Calculated properties

## Mg2SeTe (P3m1)
r2SCAN results
shear modulus (Hill average): 15.25 GPa
Young's modulus (Hill average): 40.89 GPa
elastic constant C11: 64.70 GPa
elastic constant C12: 34.65 GPa
elastic constant C13: 29.18 GPa
elastic constant C33: 69.02 GPa

## RuW$_{3}$Ni$_{2}$Cu$_{2}$Al$_{8}$ (Fmmm)
HISS+SOC results
remark: doubtful: it includes the strain energy of another functional's geometry
energy of mixing from Ru2NiCuAl4 and W2NiCuAl4 in the Pmmm structure: 74.22 meV/atom

## ZrRu$_{2}$SiGe (I4mm)
MACE-MPA-0 (machine-learned potential) results
transverse speed of sound in a polycrystal: 2.458 km/s
elastic Debye temperature: 323.7 K

## BeP$_{2}$ (beryllium diphosphide) (C2/c)
HSE06 results
formation energy: -0.41 eV/atom